Simulation summary

- Tc4Li2O9 (C2/c): r2SCAN maximum atomic magnetic moment μ_max 1.33 μB, net magnetization 0.00 T, energy of the lowest non-ferromagnetic order relative to the ferromagnetic state -181 meV per magnetic atom